S at the O site near the interface of a-HfO<sub>2</sub> on ML MoS<sub>2</sub>, 0.9 Å from interface 2 in a-HfO<sub>2</sub>, coordinated by 3 Hf by HSE06+D3(BJ) (remark: one site in one model; this method missed its lab check) → isotropic hyperfine coupling constant A<sub>iso</sub> of the 33S nucleus with the most spin density, charge state +1 84.0 MHz